First-principles data

Calculations on Mo2FeBe2 in P4/mbm with DFT-r2SCAN yield a net magnetic moment of 0.00 μB/atom.
With HSE06+D3, we obtain for IrV2O7 in Pa-3 a computed band gap of 0.87 eV.
With DFT-HSE06, we obtain for HgBeSe2 in I-42d a formation energy of -0.60 eV/atom.
Calculations on Mo2OF4 in Cc with r²SCAN+U yield a density of 5.07 g/cm³ and an energy above competing phases of 64 meV/atom.
Calculations on Rb3SiTe3 in C2/m with DFT-r2SCAN yield a net magnetic moment of 0.00 μB/atom.
With r²SCAN+U, we obtain for CaMn(PO4)2 in C2/m a bulk modulus of 88 GPa.
With r²SCAN+rVV10, we obtain for a Cs9TaAs8I6(001) slab in P4 (remark: may be polar) a surface energy of 0.21 J/m2.
With r²SCAN+rVV10, we obtain for Mg9N2Te6 in Fm-3m a density of 3.94 g/cm³ and a cohesive energy of 3.37 eV/atom.
Calculations on a Sc2Fe3Si(10-11) slab in P63/mmc with DFT-PBEsol yield a work function of 3.33 eV.
With DFT-r2SCAN, we obtain for Cr3Co7Ga6 in R-3m a formation energy of -0.09 eV/atom.
Calculations on Zn3(PO4)2 in P-1 with DFT-r2SCAN yield a density of 4.45 g/cm³, an energy above competing phases of 11 meV/atom and a cohesive energy of 4.73 eV/atom. Measurements on Zn3(PO4)2 (monoclinic) find a density of 4 g/cm³ (288 K).
With DFT-r2SCAN, we obtain for ZrCo3Rh4 in I4/mmm a largest atomic moment of 2.25 μB, a magnetisation of 0.84 T, a size of the spin polarisation at Fermi level of 45 % and a lead of parallel spins over the best other order of 36 meV per magnetic atom.
Calculations on Bi2SiSe5 in C2/m with r²SCAN+rVV10 yield a formation energy of -0.32 eV/atom.
With DFT-r2SCAN, we obtain for Lu3TlC in Pm-3m a volume of 21.4 Å³/atom.
With r²SCAN+U, we obtain for AlV3O6 in Ia-3 a net magnetic moment of 0.00 μB/atom.
With DFT-r2SCAN, we obtain for VMo2 in C2/m a shear modulus of 101 GPa and a Young's modulus of 267 GPa.
Calculations on Mg4VO5 in R-3m with DFT-r2SCAN yield a formation energy of -2.76 eV/atom.
Calculations on Cs4WS5 in P21/m with a fit to the RPA's screening (on r²SCAN's bands) yield an inverse range of the screening of 1.10 Å⁻¹.
Calculations on ZnFeInO4 in C2/m with r²SCAN+U yield a largest atomic moment of 3.84 μB, a magnetisation of 0.00 T and a lead of parallel spins over the best other order of -114 meV per magnetic atom.
With DFT-r2SCAN, we obtain for Sc2GaN3 in P3m1 a computed band gap of 0.00 eV.
Calculations on BaMnSc2S5 in Pnma with DFT-r2SCAN yield a volume of 22.4 Å³/atom.
With r²SCAN+rVV10, we obtain for SrHgS2 in R-3m a density of 4.41 g/cm³, an energy above competing phases of 97 meV/atom and a cohesive energy of 3.48 eV/atom.
Calculations on Al2IrO6 in P321 with DFT-r2SCAN yield a formation energy of -2.09 eV/atom.
With DFT-HSE06, we obtain for CuHgCl4 in P21/c a computed band gap of 2.36 eV.
Calculations on Ba3P2F4 in P2/c with DFT-r2SCAN yield a shear modulus of 20 GPa and a Young's modulus of 52 GPa.
Calculations on ScGeNbO6 in C2/c with DFT-r2SCAN yield a density of 4.86 g/cm³, an energy above competing phases of 336 meV/atom and a cohesive energy of 6.00 eV/atom.
Calculations on Nb2O3 in P4/m with DFT-r2SCAN yield a computed band gap of 0.00 eV.
Calculations on vacancy-ordered double perovskite Cs2SnBr6 with G0W0@r²SCAN, before the exciton yield a computed band gap by G0W0, before the exciton of 3.59 eV.
Calculations on Ba2VO4 in I4/mmm with r²SCAN+U yield a volume of 15.2 Å³/atom.
Calculations on a Cs8CrO5(N3)3F(10-1) slab in P1 (non-spin-polarized) with r²SCAN+rVV10 (remark: perhaps lowered by a distortion) yield a surface energy of 0.29 J/m2.
With DFT-r2SCAN, we obtain for a Co3Ni(112) slab in I4/mmm a surface energy of 2.29 J/m2.
Calculations on AgVI3 in R3c with r²SCAN+U+rVV10 yield a largest atomic moment of 2.70 μB, a magnetisation of 0.23 T and a lead of parallel spins over the best other order of 1 meV per magnetic atom.